{"formula": "a-InGaZnO4 cooled at a rate of 270 × 10¹² K/s", "case": "Zn atom (neighbours O at 1.95, 2.01 and 2.08 Å; H at 1.64 Å; nearest metal Zn at 3.01 Å; 1.64 Å from the defect) at interstitial H (charge -1; as H on metal; nearest metals Zn at 1.6 Å, Zn at 1.8 Å, In at 2.7 Å, Zn at 3.2 Å and Zn at 3.6 Å)", "xc": "r²SCAN", "remark": "such values missed their lab check; a learned potential made the glass; the structure isn't a minimum in HSE06; usually not the lowest form at this charge", "⁶⁷Zn quadrupolar coupling constant C_Q [MHz]": -21.9, "electric-field-gradient (EFG) asymmetry η": 0.79}
{"formula": "a-In–Ga–Zn–O with cation ratio In:Ga:Zn = 1:3:2", "case": "Zn atom (bonded to 4 O at 1.88 to 2.06 Å), quenched structure 2, no defects", "xc": "HSE06 on r²SCAN geometries", "remark": "such values missed their lab check; a learned potential made the glass", "⁶⁷Zn quadrupolar coupling constant C_Q [MHz]": -29.0}
{"formula": "amorphous oxide of Ga and Zn in the atomic ratio 1:2", "case": "Zn atom (bonded to 4 O; 3.97 Å from the defect) at interstitial H (charge -1; as a hydroxyl; nearest metals Ga at 2.3 Å, Zn at 2.3 Å, Zn at 2.4 Å, Zn at 2.6 Å and Zn at 2.7 Å)", "xc": "r²SCAN", "remark": "such values missed their lab check; a learned potential made the glass; metals trap two of the electrons, and in HSE06 such forms are almost never as stable as charge +1; includes a lasting rearrangement of the glass", "⁶⁷Zn quadrupolar coupling constant C_Q [MHz]": 35.8, "electric-field-gradient (EFG) asymmetry η": 0.32}
{"formula": "amorphous oxide of In and Zn in the atomic ratio 1:2", "case": "Zn atom (bonded to 4 O; 3.43 Å from the defect) at an O vacancy holding one H (charge +1; as H on metal; the missing O was bonded to 2 In and 2 Zn; nearest metals Zn at 2.0 Å, Zn at 2.1 Å, In at 2.1 Å, In at 2.4 Å and Zn at 3.4 Å)", "xc": "HSE06 on r²SCAN geometries", "remark": "such values missed their lab check; a learned potential made the glass; the sign means little, as η is near 1", "⁶⁷Zn quadrupolar coupling constant C_Q [MHz]": -17.3}
{"formula": "a-In–Ga–Zn–O with cation ratio In:Ga:Zn = 3:1:2", "case": "Zn atom (neighbours O at 1.94, 2.03 and 2.03 Å; H at 1.65 Å; nearest metal In at 3.06 Å; 1.65 Å from the defect) at interstitial H (charge -1; as H on metal; nearest metals Zn at 1.7 Å, Zn at 1.7 Å, In at 3.0 Å, In at 3.2 Å and Ga at 3.3 Å)", "xc": "HSE06 on r²SCAN geometries", "remark": "such values missed their lab check; a learned potential made the glass; the structure isn't a minimum in HSE06; usually not the lowest form at this charge; includes a lasting rearrangement of the glass", "⁶⁷Zn quadrupolar coupling constant C_Q [MHz]": -11.1, "electric-field-gradient (EFG) asymmetry η": 0.49}
{"formula": "a-In–Ga–Zn–O with cation ratio In:Ga:Zn = 10:1:1", "case": "Zn atom (bonded to 5 O at 2.01 to 2.18 Å), quenched structure 2, no defects", "xc": "LAK on r²SCAN geometries", "remark": "such values missed their lab check; a learned potential made the glass", "⁶⁷Zn quadrupolar coupling constant C_Q [MHz]": 26.3}
{"formula": "a-In–Ga–Zn–O with cation ratio In:Ga:Zn = 1:3:6", "case": "Zn atom (bonded to 4 O and 1 H; to 5 O without the defect; 1.68 Å from the defect) at an O vacancy holding two H (charge 0; as two H on metals; the missing O was bonded to 1 Ga and 3 Zn; nearest metals Ga at 1.9 Å, Zn at 2.0 Å, Zn at 2.0 Å, Zn at 2.3 Å and Ga at 3.4 Å)", "xc": "LAK on r²SCAN geometries", "remark": "such values missed their lab check; a learned potential made the glass", "⁶⁷Zn quadrupolar coupling constant C_Q [MHz]": 18.8}
{"formula": "a-In–Ga–Zn–O with cation ratio In:Ga:Zn = 1:2:1", "case": "Zn atom (neighbours O at 1.98, 1.99, 2.16, 2.22 and 2.34 Å; nearest metal Ga at 3.22 Å; 2.44 Å from the defect) at interstitial H (charge +1; as a hydroxyl; nearest metals Ga at 2.4 Å, Ga at 2.4 Å, Zn at 2.4 Å, Ga at 2.7 Å and Zn at 2.9 Å)", "xc": "r²SCAN", "remark": "such values missed their lab check; a learned potential made the glass", "⁶⁷Zn quadrupolar coupling constant C_Q [MHz]": 19.7, "electric-field-gradient (EFG) asymmetry η": 0.33}